Sn3Ge2S10 (P-3m1), -2.4% biaxial strain in the (0001) plane by r2SCAN+rVV10 -> lattice constant a 3.479 Å, lattice constant c 30.17 Å, density 4.316 g/cm³, mean distance to the nearest neighbour 2.485 Å, shortest distance from S to its first shell of neighbours 2.428 Å, longest distance from S to its first shell of neighbours 2.523 Å
Na2Ag2TiS4 (C222) by DFT (PBEsol) -> volume 23 Å³ per atom
beta-BeO, -1% (110) biaxial strain by G0W0+BSE -> binding energy of the lowest direct exciton 0.743 eV, refractive index at 589 nm with excitons 1.704 [measured: unstrained BeO (bromellite (wurtzite type), P63mc): refractive index 1.719 (at 589 nm); unstrained BeO (wurtzite, P63mc): exciton binding energy 175 meV, or 0.175 eV]
Be2STe (I-42d) by GAM -> energy of formation -0.1 eV per atom
CaLa2Al2 (Cmmm) by DFT (PBEsol) -> density of states within about 0.2 eV of the Fermi level 1.344 states/eV per atom, shear modulus (Hill average) 16.96 GPa, Young's modulus (Hill average) 42.97 GPa, Drude plasma energy (mean over directions) 2.702 eV, resistivity times mean free path, ρλ (mean over directions) 18.87 10⁻¹⁶ Ω m², Poisson's ratio (Hill average) 0.267
In5GaP4Sb2 (C222), +1% [010] uniaxial strain by hybrid DFT (HSE06) -> lattice constant a 6.017 Å, lattice constant b 18.31 Å, lattice constant c 6.017 Å, density 5.067 g/cm³, mean distance to the nearest neighbour 2.552 Å, shortest distance from In to its first shell of neighbours 2.577 Å
InGa3P2As2 (P3m1), at 1 GPa by hybrid DFT (HSE06) -> change in volume -1.306 %
TaNi2Pb (Fm-3m) by DFT (PBEsol) -> elastic constant C44 65.27 GPa, Poisson's ratio (Hill average) 0.409
LiAlS2 (R-3m) by DFT (PBEsol) -> bulk modulus 67 GPa
TiZrGe (P4/nmm), same cell size and shape as TiVGe by MS0 (remark: doubtful: the average over energy may be far from the value at the Fermi level itself, and can even change the other way) -> density of states within about 0.2 eV of the Fermi level 0.517 states/eV per atom
Ga3AlAsBi3 (Pmm2) by vdW-DF3-opt2 -> volume 30 Å³ per atom
HfTi3Ta4Ge4 (I4mm) by AM05 (remark: doubtful: it includes the strain energy of another functional's geometry) -> energy of formation -0.5 eV per atom
Cu3Au-type ZnPt3, same cell size and shape as CoPt3 by r2SCAN+SOC (remark: doubtful) -> density of states within about 0.2 eV of the Fermi level 0.858 states/eV per atom
MgIn2HfO6 (R3), -1.5% [11-20] uniaxial strain by hybrid DFT (HSE06) -> mean transverse strain 0.511 %
TiNb2RuN4 (P-3m1), same cell size and shape as TiMo2RuN4 by hybrid DFT (HSE06) -> calculated band gap 0.0 eV
ScInS2 (R-3m) by DFT (LDA) -> lowest optical phonon at the zone centre (negative if imaginary) 60.35 cm⁻¹
SrAl2Te4 (P4/nbm) by MN15 -> calculated band gap 3.5 eV
Os3As2 (P-3m1), +3% shear strain between [0001] and [11-20] by PET-OMat-S (machine-learned potential) (remark: without LO-TO splitting) -> top optical phonon 264 cm⁻¹
Ba2ZnF6 (P-3m1), under uniaxial strain of +1.5% in the [0001] direction, other dimensions fixed by DFT (r2SCAN) -> mean distance to the nearest neighbour 2.199 Å, shortest distance from Ba to its first shell of neighbours 2.789 Å, longest distance from Ba to its first shell of neighbours 2.899 Å
LuNi4Au (F-43m) by DFT (r2SCAN) -> lattice constant a 6.845 Å, density 12.56 g/cm³, mean distance to the nearest neighbour 2.551 Å [measured: a = 6.948 Å (MgSnCu4 type, X-ray powder diffraction)]
Li5Ni (P-62m) by HISS+SOC (remark: without LO-TO splitting) -> top optical phonon 428 cm⁻¹
HfSi2Ge3N8 (C2/m) by DFT (PBEsol) -> hole mass (harmonic mean over directions) 0.479 m_e, shear modulus (Hill average) 154.3 GPa, Young's modulus (Hill average) 379.0 GPa, highest zone-centre vibration of the computed cell 868.8 cm⁻¹, energy of mixing from Si3Ge3N8 and Hf3Ge3N8 in the R-3m structure 110.4 meV/atom, Poisson's ratio (Hill average) 0.228
TiNbPd4 (Pmmm) by DFT (PBEsol) -> density of states within about 0.2 eV of the Fermi level 0.721 states/eV per atom, shear modulus (Hill average) 71.68 GPa, Young's modulus (Hill average) 192.6 GPa, Drude plasma energy (mean over directions) 4.975 eV, resistivity times mean free path, ρλ (mean over directions) 9.503 10⁻¹⁶ Ω m², Poisson's ratio (Hill average) 0.343
La3In2Ga (P-3m1), -0.75% [11-20] uniaxial strain by DFT (r2SCAN) -> lattice constant a 5.512 Å, lattice constant c 6.773 Å, density 6.713 g/cm³, mean distance to the nearest neighbour 3.331 Å, shortest distance from Ga to its first shell of neighbours 3.324 Å, longest distance from Ga to its first shell of neighbours 3.387 Å
PtAl3 (P-3m1) by revTPSS -> density of states within about 0.2 eV of the Fermi level 0.354 states/eV per atom, mean Fermi velocity 7.183 10⁵ m/s
ZrPdGe (P-62m) by MS-PBEl -> volume 17 Å³ per atom
LaMgNi2Ga2 (P-3m1), 9 GPa by hybrid DFT (HSE06) (remark: without LO-TO splitting) -> top optical phonon 341 cm⁻¹
PbSn3Te3Se (Amm2) by DFT (r2SCAN) -> volume 32 Å³ per atom
MgIn2GeN4 (I-42m) by DFT (r2SCAN) -> lowest optical phonon at the zone centre (negative if imaginary) 142.8 cm⁻¹, mean lattice thermal conductivity at 300 K 60.01 W/(m K), lattice thermal conductivity across the c axis at 300 K 61.65 W/(m K), lattice thermal conductivity along the c axis at 300 K 56.73 W/(m K), mean lattice thermal conductivity at 300 K with a single isotope of each element 62.38 W/(m K)
Sr2Ge4Sb3As (Cm) by DFT (r2SCAN) -> volume 28 Å³ per atom
KNdSe2 (R-3m) by DFT (PBEsol) -> volume 30 Å³ per atom
Cs4BeBi2 (R-3m) by PET-OMat-S (machine-learned potential) -> lowest optical phonon at the zone centre (negative if imaginary) 20.49 cm⁻¹